Computed values

[DFT-HSE06] ordered Hf₂Ta₀.₅Nb₀.₅C₃ (C2/m, No. 12): E_form = -0.97 eV atom⁻¹